Computed values

Q: What does optB88-vdW//r2SCAN+rVV10 give for the reaction [CH2O]* + Hf(NMe2)4 → NMe2* + [CH2O]Hf(NMe2)3* (Hf(NMe2)4 = tetrakis(dimethylamido)hafnium) at a full inhibitor layer of trimethoxy(propyl)silane (bound by Si(nPr)(OMe)3 → SiC5H13O2* + CH2O* + ½ H2; 2.0 per nm²) on bare W(110) (1.48 nm² cell) (remark: not checked against measurements; an unconfirmed saddle)?
A: The transition-state energy (relative to the separated reactants) is 1.16 eV and the activation barrier (from the adsorbed state) is 2.26 eV.

Task: estimate the HSE06 hybrid DFT result for an Os atom occupying a Mg lattice site (OsMg) in magnesium monoxide (MgO) (in its lowest form at each charge) (remark: the supercell may bias an open shell's anisotropy; not checked against measurements).
Answer: change in formation energy at a hydrostatic volume change of -1.5% (charge +2, Fermi level at the valence band top) 84 meV, change in formation energy at a hydrostatic volume change of +1.5% (charge +2, Fermi level at the valence band top) -79 meV, change in formation energy at -2% biaxial strain in the (001) plane in the most favourable orientation (charge +2, Fermi level at the valence band top) 247 meV, change in formation energy at +2% biaxial strain in the (001) plane in the most favourable orientation (charge +2, Fermi level at the valence band top) -110 meV, change in formation energy at -1% strain under uniaxial stress along [110] in the most favourable orientation (charge +2, Fermi level at the valence band top) 98 meV and change in formation energy at +1% strain under uniaxial stress along [110] in the most favourable orientation (charge +2, Fermi level at the valence band top) 50 meV

Task: estimate the ωB97M-V without VV10//ωB97X-D3(BJ) result for gaseous Mn(CO)3 (name: tricarbonylmanganese) (remark: not checked against measurements).
Answer: mean static electronic polarizability 13.9 Å³

Task: estimate the rev-vdW-DF2 result for an ordered monolayer of the thiol C11H24S (R-SH → RS* + ½ H2, R = undecyl) on bare Co(0001) (4.76 molecules per nm², 1 per cell) (remark: this kind of calculation missed its lab check; such changes were mostly too negative).
Answer: change in work function on coating -1.83 eV

Q: What does harmonic transition-state theory on optB88-vdW//rev-vdW-DF2 give for the surface reaction NH3(ads) + F(ads) → NH2(ads) + HF(ads) on Mo(321) (remark: the same calculation in rev-vdW-DF2 missed its lab check on barriers)?
A: The log10 of the forward rate constant in s⁻¹ (200 °C, per site at unit coverages) is 0.6, the log10 of the forward rate constant in s⁻¹ (300 °C, per site at unit coverages) is 2.6, the log10 of the forward rate constant in s⁻¹ (400 °C, per site at unit coverages) is 4.0 and the log10 of the backward rate constant in s⁻¹ (300 °C, per site at unit coverages) is 9.8.

Q: What does HSE06 hybrid DFT give for a Cl–vacancy defect pair (ClC–VSi) in 4H-carborundum (P6_3mc) (4H polytype, charge +2, spin 3/2, on the hexagonal site of Si and the quasi-cubic site of C, about Cs symmetry, nucleus: Si with 4 C at 1.85 to 1.90 Å, 1.85 Å from the atom with the most spin, mean of 2 alike) (remark: a state with opposed spins is lower; the ground state is unsure; the isotropic part lacks core polarization)?
A: The isotropic ²⁹Si hyperfine coupling a is 11.1 MHz and the axial ²⁹Si hyperfine coupling b (A∥ = a + 2b) is -0.13 MHz.

Q: What does r2SCAN meta-GGA give for a 90° ferroelectric domain wall lying in the (101) plane of Pca2_1 HfO2 in the head-to-tail configuration (a twin that exchanges a and c, by the operation (c,-b,a)) (remark: not checked against measurements)?
A: The wall energy is 635.4 mJ/m², the barrier for the whole wall to move one step (with oxygen staying in its cation tetrahedron) is 82.3 mJ/m² and the change in polarization across the wall (with oxygen staying in its cation tetrahedron) is 72.3 μC/cm².

Q: What does PBEsol ΔSCF on r2SCAN+rVV10 geometries give for a Cl atom (bonded to Zr) of intact adsorbed ZrCl4 on bare amorphous InGaZnO4 (coverage 0.86 per nm²) (remark: its lab check passed, but had no case like this; one small patch, and a learned potential made the glass)?
A: The core-level Cl 2p3/2 binding energy (from the vacuum level of the adsorbate-free surface, calibrated to one measured line) is 204.22 eV.

Task: estimate the DFT (PBEsol) result for rutile TiO2 with 2 Ti replaced by Y and 1 oxygen vacancy in a supercell of 16 formula units (lowest arrangement found, stress-free, space group P1, the ideal rutile cell's axes a ≤ b, single domain at 0 K and fixed strain) (remark: the same calculation in r2SCAN+rVV10 missed its lab check; the rutile cell is partly reconstructed; the rutile cell can't hold a distortion that may lower it; the cell is polar, so this may be a frozen ferroelectric's response; undoped rutile TiO2 comes out much too soft).
Answer: mean static permittivity 86.0, static permittivity along a 68.0, static permittivity along b 62.0 and static permittivity along c 128

Q: What does HSE06-D3(BJ)//r2SCAN+rVV10 give for the reaction CH3* + H* → CH4(g) (recombinative desorption) at the two atoms of one dimer (Ge-CH3 and Ge-H) on otherwise uncovered silicon (001) surface with 2×1 periodicity (2.36 nm² cell) (remark: r2SCAN+rVV10 missed its lab check on barriers; a higher saddle may lie on the way; other bonds change too; the surface rearranged as it relaxed)?
A: The activation barrier is 2.26 eV and the reverse barrier (from the adsorbed products) is 1.52 eV.

Q: What does ωB97M-V/SMD//B3LYP-D4 give for Ge–H bond oxidation in GeH(GeH3)2-H (Ge cluster model) by aqueous HO2⁻ (4 further explicit waters, etchant at 1 mol/L, one-step oxidation) (remark: this method missed its lab check; probably too high, as this functional overestimates saddles with a long O-O bond)?
A: The Gibbs energy of the transition state relative to the separated reactants (Ge-O forms, H-O forms, Ge-H breaks and O-O breaks, 25 °C) is 131.1 kJ/mol.

Q: What does rev-vdW-DF2 give for CH3N bound to the (001) face of β-Mo2N terminated by both molybdenum and nitrogen (remark: this method missed its lab check)?
A: The formation energy (against CH4(g), NH3(g) and H2(g)) is 0.05 eV.